Simulation summary

Rh$_{3}$CuGa$_{2}$ (space group P$\bar{3}$m1) was studied in PBEsol, where its c$_{33}$ equals 369.6 GPa, its c$_{44}$ equals 79.49 GPa, its Voigt-Reuss-Hill Poisson ratio ν$_{VRH}$ equals 0.324, its polycrystalline longitudinal sound velocity equals 5.555 km/s, its polycrystalline transverse sound velocity equals 2.832 km/s and its θ$_{D}$ from elastic constants equals 401.2 K. Ru$_{3}$Ni$_{3}$Ge$_{2}$Si (space group P$\bar{6}$2m) was studied in PBEsol, where its c$_{33}$ equals 375.9 GPa, its c$_{44}$ equals 112.0 GPa, its Voigt-Reuss-Hill Poisson ratio ν$_{VRH}$ equals 0.325, its polycrystalline longitudinal sound velocity equals 6.169 km/s, its polycrystalline transverse sound velocity equals 3.142 km/s and its θ$_{D}$ from elastic constants equals 454.0 K. Within PBEsol, Ta3Cu2Al3 (space group P3m1) is found to have a c$_{33}$ of 276.8 GPa, a c$_{44}$ of 47.22 GPa, a Voigt-Reuss-Hill Poisson ratio ν$_{VRH}$ of 0.319, a polycrystalline longitudinal sound velocity of 4.659 km/s, a polycrystalline transverse sound velocity of 2.402 km/s and a θ$_{D}$ from elastic constants of 316.4 K. LaPt$_{2}$Al$_{2}$ (space group I4/mmm) was studied in PBEsol, where its c$_{33}$ equals 164.8 GPa, its c$_{44}$ equals 37.25 GPa, its intraband plasma frequency ω$_{p}$ (isotropic average) equals 5.730 eV, its unscreened plasma energy in the basal plane equals 6.366 eV, its product of resistivity and electron mean free path, averaged over directions equals 9.400 10⁻¹⁶ Ω m² and its (ρλ)_ab equals 7.591 10⁻¹⁶ Ω m². Zr$_{3}$Ti$_{3}$Ge$_{2}$Sb (space group P$\bar{6}$2m) was studied in PBEsol, where its c$_{33}$ equals 181.9 GPa, its c$_{44}$ equals 88.69 GPa, its Voigt-Reuss-Hill Poisson ratio ν$_{VRH}$ equals 0.274, its polycrystalline longitudinal sound velocity equals 5.835 km/s, its polycrystalline transverse sound velocity equals 3.254 km/s and its θ$_{D}$ from elastic constants equals 408.3 K. Within HSE06, Sr2Ni3 (space group P-3m1) is found to have a c$_{33}$ of 52.34 GPa, a c$_{44}$ of 4.85 GPa and a Voigt-Reuss-Hill Poisson ratio ν$_{VRH}$ of 0.303. V$_{3}$Se$_{2}$ (space group I4/mmm) was studied in LDA, where its c$_{33}$ equals 59.59 GPa, its c$_{44}$ equals 9.10 GPa and its Voigt-Reuss-Hill Poisson ratio ν$_{VRH}$ equals 0.280. ZrVSn (space group I4/mmm) was studied in PBEsol, where its c$_{33}$ equals 218.2 GPa, its c$_{44}$ equals 63.83 GPa and its Voigt-Reuss-Hill Poisson ratio ν$_{VRH}$ equals 0.335. Sc$_{4}$PtAg$_{3}$ (space group P4/mmm) was studied in PBEsol, where its c$_{33}$ equals 124.5 GPa, its c$_{44}$ equals 48.34 GPa, its Voigt-Reuss-Hill Poisson ratio ν$_{VRH}$ equals 0.355, its polycrystalline longitudinal sound velocity equals 4.369 km/s, its polycrystalline transverse sound velocity equals 2.070 km/s and its θ$_{D}$ from elastic constants equals 260.7 K. RbMgSbI$_{6}$ (space group P312) was studied in PBEsol, where its c$_{33}$ equals 8.18 GPa, its c$_{44}$ equals 4.48 GPa, its Voigt-Reuss-Hill Poisson ratio ν$_{VRH}$ equals 0.323, its polycrystalline longitudinal sound velocity equals 1.935 km/s, its polycrystalline transverse sound velocity equals 0.989 km/s and its θ$_{D}$ from elastic constants equals 92.88 K. Sr$_{2}$Cu$_{3}$Ge (space group R$\bar{3}$m) was studied in r²SCAN, where its c$_{33}$ equals 86.44 GPa, its c$_{44}$ equals 21.49 GPa, its Voigt-Reuss-Hill Poisson ratio ν$_{VRH}$ equals 0.310, its polycrystalline longitudinal sound velocity equals 3.901 km/s, its polycrystalline transverse sound velocity equals 2.046 km/s and its θ$_{D}$ from elastic constants equals 252.0 K. Within optB88-vdW, Ba4H4At3I (space group I4mm) is found to have a c$_{33}$ of 27.20 GPa, a c$_{44}$ of 17.88 GPa, a Voigt-Reuss-Hill Poisson ratio ν$_{VRH}$ of 0.256, a polycrystalline longitudinal sound velocity of 2.794 km/s, a polycrystalline transverse sound velocity of 1.600 km/s and a θ$_{D}$ from elastic constants of 168.7 K.